Computed values

* MoGeSi in P4/nmm, #129: DFT-r2SCAN heat of formation -0.31 eV/atom
* AlCoNb in Cmcm, #63: DFT-r2SCAN K0 173 GPa
* Ta5Ge3 in P4mm, #99: DFT-r2SCAN modulus of elasticity in shear 98 GPa, modulus of elasticity in tension 251 GPa
* Cr8Sr5RbP8 in Cm, #8: r²SCAN+rVV10 K0 30 GPa
* Ga13In2Ni12Ti in F-43m, #216, (110) surface: RPBE (remark: relaxed again to a volume 8% larger than its try's) C adsorption energy (RPBE) 2.62 eV
* AgAl5S8 in Pmma: r²SCAN+rVV10 K0 94 GPa
* GeNb4Se8 in R3m: r²SCAN+rVV10 calculated E_gap 0.00 eV
* ZnCa2As2 in Cmc2_1, #36: r²SCAN+rVV10 V/N 23.4 Å3/atom
* Al20AsN19 in Pm, #6: DFT-r2SCAN net magnetic moment μ 0.00 μ_B/atom
* CoMn2Ti3P6O24 in R3, #146: r²SCAN+U (remark: the magnetic order is undecided) largest atomic magnetic moment 4.35 μ_B, saturation magnetic polarisation Js 0.34 T, ferromagnetic stabilization energy relative to the lowest competing magnetic order -1 meV per magnetic atom
* Na2Ge2O5 in Ima2, #46, (411) surface: DFT-r2SCAN (remark: perhaps lowered by a distortion) specific surface energy 0.91 J m-2
* CdSr2S3 in Pnma, #62: r²SCAN+rVV10 net magnetic moment μ 0.00 μ_B/atom